MnFe2PdNi2, (110) surface slab, ~7 Å thick, indexed on the ordered crystal's axes; DFT (LDA); density of electronic states g(E) within roughly 0.2 eV on either side of the Fermi level: 0.998 states/eV per atom; spin polarisation of the electronic states near the Fermi level: -55.75 %; maximum atom-resolved spin moment: 3.877 μ_B
rhombohedral ScSnO2 (space group R-3m, rhombohedral); hybrid DFT (HSE06); density of electronic states g(E) within roughly 0.2 eV on either side of the Fermi level: 0.092 states/eV per atom
tetragonal ordered ScIn0.8Ga0.2 (space group P4/mmm, tetragonal); HSEsol; density of electronic states g(E) within roughly 0.2 eV on either side of the Fermi level: 0.548 states/eV per atom
tetragonal LaIrAl3 (space group I4mm, tetragonal); r²SCAN-L; density of electronic states g(E) within roughly 0.2 eV on either side of the Fermi level: 0.600 states/eV per atom
cubic Mn2FeGa (space group Fm-3m, cubic), (110) surface plane, t_film = 6.1 Å; SOGGA; density of electronic states g(E) within roughly 0.2 eV on either side of the Fermi level: 1.062 states/eV per atom; spin polarisation of the electronic states near the Fermi level: 9.71 %; maximum atom-resolved spin moment: 3.253 μ_B
trigonal Sn2Ge3C (space group P3m1, trigonal); MGGAC; density of electronic states g(E) within roughly 0.2 eV on either side of the Fermi level: 0.077 states/eV per atom
trigonal tin sesquiselenide (space group P-3m1, trigonal), two-dimensional crystal, 2L; rVV10; density of electronic states g(E) within roughly 0.2 eV on either side of the Fermi level: 0.491 states/eV per atom
Sc2RhZn (space group Fm-3m), (110) surface, 11.5 Å film; hybrid DFT (HSE06) (remark: doubtful); density of electronic states g(E) within roughly 0.2 eV on either side of the Fermi level: 0.530 states/eV per atom